gaseous Mo(NtBu)2(OH)2⁺, doublet, cation of: bis(tert-butylimido)dihydroxomolybdenum / ωB97X-D3(BJ) / charge on the Mo atom from Hirshfeld population analysis (HPA) 0.95 e / Hirshfeld charge on each tert-butylimido ligand 0.13 e / sum of the O and H Hirshfeld charges in each hydroxo ligand -0.11 e / Hirshfeld spin density on Mo -0.22 / lowest Hirshfeld spin population on one tert-butylimido ligand 0.57 / highest Hirshfeld spin population on one tert-butylimido ligand 0.67
low-density amorphous structure of InGaZnO4 at 4.75 grams per cubic centimetre, O atom (bonded to 2 Ga and 1 Zn at 1.83 to 1.90 Å), defect-free, melt-quenched sample 3 / r2SCAN meta-GGA (remark: such values missed their lab check; a learned potential made the glass) / C_Q(¹⁷O) 4.48 MHz / η (EFG) 0.31
NH3-promoted Si–N hydrolysis of the silicon nitride model cluster Si(OH)3-NHSiH3 in water, 3 additional explicit water molecules, 1 M etchant, associative mechanism / LC-ωPBE-D3(BJ)/SMD//B3LYP-D4 (remark: this method missed its lab check) / ΔGRC relative to isolated reactants (T = 25 °C) 24.9 kJ mol⁻¹ / G(TS1) − G(separated reactants) for Si–O formation at 25 °C 61.7 kJ mol⁻¹ / Gibbs free energy at 25 °C of adduct intermediate Int1 referenced to the infinitely separated reactants 55.4 kJ mol⁻¹ / ΔG of the second intermediate vs. separated reactants (adduct, 25 °C) 42.0 kJ mol⁻¹ / free energy of the H-transfer transition state TS3 relative to the isolated reactants at 25 °C 53.6 kJ mol⁻¹ / Gibbs free energy of the third intermediate (adduct) relative to the separated reactants at 25 °C 30.5 kJ mol⁻¹
polar orthorhombic HfO2 (space group Pca2₁), (101) film with εxx = εyy = +1% in the film plane, monodomain, index 1 for the long axis, index 3 for the polarization direction relative to fluorite / DFT (PBEsol) (remark: not checked against measurements) / out-of-plane d33,f of a substrate-clamped film -2.88 pm/V
Al in Fm-3m, vacancy-mediated Al self-diffusion jump, jump vector (0, 0.5, 0.5) in fractional coordinates, jump length 2.83 Å / r2SCAN + a wind-force scattering model (remark: this method missed its lab check) / wind effective charge–resistivity product K for current along the hop direction (negative if the atom is pushed with the electrons) -81 μΩ·cm
vacant O site in amorphous In–Ga–Zn oxide (In:Ga:Zn = 4:1:1), average over sites, Fermi energy at the conduction band bottom, with respect to ½O2 / HSE06 hybrid DFT (remark: a learned potential made the glass; not checked against measurements) / E^f (q = +2) 2.62 eV
a-SiO2 (4.1 Si-CH3/nm²), surface Si atom (bonded to 3 O, and to C of the adsorbate; 1.9 Å below the adsorbate-free surface's top heavy atom) beside reacted C2H4 (turned into C3H7 (with CH3 from the slab, on Si)), θ = 0.69 nm⁻² / r2SCAN on r2SCAN+rVV10 geometries (remark: one small patch, and a learned potential made the glass; other products may be lower) / ground-state QTAIM charge of Si 3.12 e / QTAIM charge of Si in the presence of the core hole, including the hole's charge 2.96 e
the reaction SiH3CH3* → SiH2CH3* + H* on Si-terminated tetragonal MoSi2(112) / optB88-vdW//rev-vdW-DF2 (remark: the same calculation in rev-vdW-DF2 missed its lab check) / energy barrier for the surface reaction from the adsorbed initial state 0.45 eV / ETS relative to the gas-phase reactant 0.07 eV
rutile TiO2 with 1 Al for Ti and 1 interstitial H in 8 formula units, lowest arrangement found, (110) film at -2% biaxial strain, space group P1, the ideal rutile cell's axes a ≤ b, single domain at 0 K and fixed strain / r2SCAN+rVV10 with PBEsol's Born charges and ε∞ (remark: this method missed its lab check; the cell is polar, so this may be a frozen ferroelectric's response; r2SCAN+rVV10 missed a lab check of how strain shifts anatase's soft mode; undoped rutile TiO2 comes out much too soft) / electric-field-induced polarisation at 1 MV/cm along the softer of the two film-normal directions 6.50 μC/cm2 / stored energy density at an out-of-plane field of 1 MV/cm in the softer direction 3.49 J/cm³
the gas-phase dissociative ionization e⁻ + Rh(acac)(cod) → Rh(acac) + cod⁺ + 2 e⁻, acac: acetylacetonato, cod: 1,5-cyclooctadiene / PBE0-D3(BJ)//ωB97X-D3(BJ) (remark: not checked against measurements; a ground state's spin is unsure) / thermodynamic energy threshold E_thr at 0 K 12.17 eV
diamond (C), Rh(C) / r2SCAN with HSE06 band edges (remark: such peaks were too low in GaN) / peak emission energy Eem for hole capture at charge 0 (if radiative) 2.75 eV
3C-SiC, Cl(i), charge state +1, free-carrier scattering neglected, defect concentration 1 × 10²⁰ cm⁻³ / HSE06 (partly with r2SCAN force constants) + T-matrix and Boltzmann transport (remark: the same calculation in r2SCAN missed its lab check on dopants that give free carriers; the defect's scattering is probably a little low; may not be converged in the phonon mesh; from a small supercell, whose images affect the defect strongly) / phonon thermal conductivity kph at 300 K for a Casimir length of 20 nm 30.6 W/(m K) / phonon thermal conductivity kph at 300 K for a Casimir length of 100 nm 67.3 W/(m K) / phonon thermal conductivity kph at 300 K for a Casimir length of 1000 nm 114 W/(m K)